CO adsorbate on the Co/Si-terminated CoSi(100) facet
functional: detailed balance with unit sticking on optB88-vdW//rev-vdW-DF2
remark: the same calculation in rev-vdW-DF2 missed its lab check on binding energies
base-10 logarithm of the desorption rate constant in s⁻¹ at 200 °C: -5.2
base-10 logarithm of the desorption rate constant in s⁻¹ at 300 °C: -1.6
base-10 logarithm of the desorption rate constant in s⁻¹ at 400 °C: 0.9

CH3I adsorbate on the Co/Si-terminated CoSi2(110) facet
functional: detailed balance with unit sticking on r2SCAN+rVV10//rev-vdW-DF2
remark: the same calculation in rev-vdW-DF2 missed its lab check on binding energies
base-10 logarithm of the desorption rate constant in s⁻¹ at 200 °C: 6.4
base-10 logarithm of the desorption rate constant in s⁻¹ at 300 °C: 7.9
base-10 logarithm of the desorption rate constant in s⁻¹ at 400 °C: 8.8

HN(CH3)2 on the Si-terminated (110) surface of Mo5Si3
functional: detailed balance with unit sticking on r2SCAN+rVV10//rev-vdW-DF2
remark: the same calculation in rev-vdW-DF2 missed its lab check on binding energies
base-10 logarithm of the desorption rate constant in s⁻¹ at 200 °C: 5.7
base-10 logarithm of the desorption rate constant in s⁻¹ at 300 °C: 7.7
base-10 logarithm of the desorption rate constant in s⁻¹ at 400 °C: 9.0

AlH2F adsorbed on Al-terminated Al3Ti(110)
functional: detailed balance with unit sticking on rev-vdW-DF2
remark: this method missed its lab check on binding energies
base-10 logarithm of the desorption rate constant in s⁻¹ at 200 °C: -1.8
base-10 logarithm of the desorption rate constant in s⁻¹ at 300 °C: 1.5
base-10 logarithm of the desorption rate constant in s⁻¹ at 400 °C: 3.7

cyclo[CH2CH2CH2CH2CH2](ads) on Ru(10-15)
functional: detailed balance with unit sticking on r2SCAN+rVV10//rev-vdW-DF2
remark: the same calculation in rev-vdW-DF2 missed its lab check on binding energies
base-10 logarithm of the desorption rate constant in s⁻¹ at 200 °C: 5.7
base-10 logarithm of the desorption rate constant in s⁻¹ at 300 °C: 7.6
base-10 logarithm of the desorption rate constant in s⁻¹ at 400 °C: 8.9

C2H6 on the Si-terminated (10-12) surface of NbSi2
functional: detailed balance with unit sticking on r2SCAN+rVV10//rev-vdW-DF2
remark: the same calculation in rev-vdW-DF2 missed its lab check on binding energies
base-10 logarithm of the desorption rate constant in s⁻¹ at 200 °C: 11.9
base-10 logarithm of the desorption rate constant in s⁻¹ at 300 °C: 12.1
base-10 logarithm of the desorption rate constant in s⁻¹ at 400 °C: 12.2

MoF5 on the Si-terminated (110) surface of Mo3Si
functional: detailed balance with unit sticking on RPBE//rev-vdW-DF2
remark: the same calculation in rev-vdW-DF2 missed its lab check on binding energies; some starts fell apart, so it may be short-lived
base-10 logarithm of the desorption rate constant in s⁻¹ at 200 °C: 4.3
base-10 logarithm of the desorption rate constant in s⁻¹ at 300 °C: 6.9
base-10 logarithm of the desorption rate constant in s⁻¹ at 400 °C: 8.6

Hacac/Mo(110), Hacac: acetylacetone (enol)
functional: detailed balance with unit sticking on r2SCAN+rVV10//rev-vdW-DF2
remark: the same calculation in rev-vdW-DF2 missed its lab check on binding energies
base-10 logarithm of the desorption rate constant in s⁻¹ at 200 °C: -11.6
base-10 logarithm of the desorption rate constant in s⁻¹ at 300 °C: -6.1
base-10 logarithm of the desorption rate constant in s⁻¹ at 400 °C: -2.3

Ni(CH2CHCH2)Cp adsorbed on Ni/Si-terminated NiSi(111)
functional: detailed balance with unit sticking on rev-vdW-DF2
remark: this method missed its lab check on binding energies
base-10 logarithm of the desorption rate constant in s⁻¹ at 200 °C: -1.3
base-10 logarithm of the desorption rate constant in s⁻¹ at 300 °C: 2.1
base-10 logarithm of the desorption rate constant in s⁻¹ at 400 °C: 4.5

BH3/Rh(111)
functional: detailed balance with unit sticking on optB88-vdW//rev-vdW-DF2
remark: the same calculation in rev-vdW-DF2 missed its lab check on binding energies
base-10 logarithm of the desorption rate constant in s⁻¹ at 200 °C: -9.5
base-10 logarithm of the desorption rate constant in s⁻¹ at 300 °C: -4.9
base-10 logarithm of the desorption rate constant in s⁻¹ at 400 °C: -1.8

CH3CH(CH3)NCHCHNC(CH2)CH3 adsorbate on the Al/Co-terminated CoAl(110) facet
functional: detailed balance with unit sticking on optB88-vdW//rev-vdW-DF2
remark: the same calculation in rev-vdW-DF2 missed its lab check on binding energies
base-10 logarithm of the desorption rate constant in s⁻¹ at 200 °C: -19.0
base-10 logarithm of the desorption rate constant in s⁻¹ at 300 °C: -12.0
base-10 logarithm of the desorption rate constant in s⁻¹ at 400 °C: -7.1

Al(CH3)3/Cu(111)
functional: detailed balance with unit sticking on optB88-vdW//rev-vdW-DF2
remark: the same calculation in rev-vdW-DF2 missed its lab check on binding energies
base-10 logarithm of the desorption rate constant in s⁻¹ at 200 °C: 7.9
base-10 logarithm of the desorption rate constant in s⁻¹ at 300 °C: 9.3
base-10 logarithm of the desorption rate constant in s⁻¹ at 400 °C: 10.3

WO2Br/W(110)
functional: detailed balance with unit sticking on optB88-vdW//rev-vdW-DF2
remark: the same calculation in rev-vdW-DF2 missed its lab check on binding energies
base-10 logarithm of the desorption rate constant in s⁻¹ at 200 °C: -37.0
base-10 logarithm of the desorption rate constant in s⁻¹ at 300 °C: -27.3
base-10 logarithm of the desorption rate constant in s⁻¹ at 400 °C: -20.5

CH3CHCHN(CH3)CH3 adsorbed on Al-terminated θ-CuAl2(001)
functional: detailed balance with unit sticking on rev-vdW-DF2
remark: this method missed its lab check on binding energies
base-10 logarithm of the desorption rate constant in s⁻¹ at 200 °C: 3.2
base-10 logarithm of the desorption rate constant in s⁻¹ at 300 °C: 6.0
base-10 logarithm of the desorption rate constant in s⁻¹ at 400 °C: 8.0

CH3CH2CH3 adsorbed on Si-terminated PtSi(011) (axes b < a < c)
functional: detailed balance with unit sticking on rev-vdW-DF2
remark: this method missed its lab check on binding energies
base-10 logarithm of the desorption rate constant in s⁻¹ at 200 °C: 12.1
base-10 logarithm of the desorption rate constant in s⁻¹ at 300 °C: 12.5
base-10 logarithm of the desorption rate constant in s⁻¹ at 400 °C: 12.7

SiCl2 adsorbed on Mo/Si-terminated tetragonal MoSi2(110)
functional: detailed balance with unit sticking on optB88-vdW//rev-vdW-DF2
remark: the same calculation in rev-vdW-DF2 missed its lab check on binding energies
base-10 logarithm of the desorption rate constant in s⁻¹ at 200 °C: -7.3
base-10 logarithm of the desorption rate constant in s⁻¹ at 300 °C: -3.2
base-10 logarithm of the desorption rate constant in s⁻¹ at 400 °C: -0.3

CO2 adsorbed on Al-terminated Al3Ta(110)
functional: detailed balance with unit sticking on rev-vdW-DF2
remark: this method missed its lab check on binding energies
base-10 logarithm of the desorption rate constant in s⁻¹ at 200 °C: 6.2
base-10 logarithm of the desorption rate constant in s⁻¹ at 300 °C: 8.0
base-10 logarithm of the desorption rate constant in s⁻¹ at 400 °C: 9.2

Al(CH3CH(CH2)CH3)3 adsorbed on Al-terminated γ-TiAl(110)
functional: detailed balance with unit sticking on rev-vdW-DF2
remark: this method missed its lab check on binding energies; some starts fell apart, so it may be short-lived
base-10 logarithm of the desorption rate constant in s⁻¹ at 200 °C: 8.4
base-10 logarithm of the desorption rate constant in s⁻¹ at 300 °C: 10.3
base-10 logarithm of the desorption rate constant in s⁻¹ at 400 °C: 11.6

Ir(Me-amd)(CO)2 adsorbed on Si-terminated IrSi(011) (axes b < a < c), Me-amd: N,N'-dimethylacetamidinate
functional: detailed balance with unit sticking on rev-vdW-DF2
remark: this method missed its lab check on binding energies
base-10 logarithm of the desorption rate constant in s⁻¹ at 200 °C: -16.1
base-10 logarithm of the desorption rate constant in s⁻¹ at 300 °C: -9.6
base-10 logarithm of the desorption rate constant in s⁻¹ at 400 °C: -5.1

WCl6(ads) on Si-terminated WSi2(112), tetragonal phase
functional: detailed balance with unit sticking on optB88-vdW//rev-vdW-DF2
remark: the same calculation in rev-vdW-DF2 missed its lab check on binding energies; some starts fell apart, so it may be short-lived
base-10 logarithm of the desorption rate constant in s⁻¹ at 200 °C: -9.2
base-10 logarithm of the desorption rate constant in s⁻¹ at 300 °C: -4.9
base-10 logarithm of the desorption rate constant in s⁻¹ at 400 °C: -1.9

ScI3 on the Sc/Si-terminated ScSi(010) surface (c < a < b setting)
functional: detailed balance with unit sticking on RPBE//rev-vdW-DF2
remark: the same calculation in rev-vdW-DF2 missed its lab check on binding energies
base-10 logarithm of the desorption rate constant in s⁻¹ at 200 °C: -12.1
base-10 logarithm of the desorption rate constant in s⁻¹ at 300 °C: -7.0
base-10 logarithm of the desorption rate constant in s⁻¹ at 400 °C: -3.4

CH3Cl adsorbate on the Al/Rh-terminated RhAl(110) facet
functional: detailed balance with unit sticking on r2SCAN+rVV10//rev-vdW-DF2
remark: the same calculation in rev-vdW-DF2 missed its lab check on binding energies
base-10 logarithm of the desorption rate constant in s⁻¹ at 200 °C: 9.3
base-10 logarithm of the desorption rate constant in s⁻¹ at 300 °C: 10.2
base-10 logarithm of the desorption rate constant in s⁻¹ at 400 °C: 10.8

Si2Cl6 adsorbed on Si-terminated TaSi2(10-12)
functional: detailed balance with unit sticking on rev-vdW-DF2
remark: this method missed its lab check on binding energies
base-10 logarithm of the desorption rate constant in s⁻¹ at 200 °C: 12.1
base-10 logarithm of the desorption rate constant in s⁻¹ at 300 °C: 12.9
base-10 logarithm of the desorption rate constant in s⁻¹ at 400 °C: 13.4

Si2H6 adsorbed on Si-terminated C54-TiSi2(111)
functional: detailed balance with unit sticking on rev-vdW-DF2
remark: this method missed its lab check on binding energies; some starts fell apart, so it may be short-lived
base-10 logarithm of the desorption rate constant in s⁻¹ at 200 °C: 10.1
base-10 logarithm of the desorption rate constant in s⁻¹ at 300 °C: 11.1
base-10 logarithm of the desorption rate constant in s⁻¹ at 400 °C: 11.8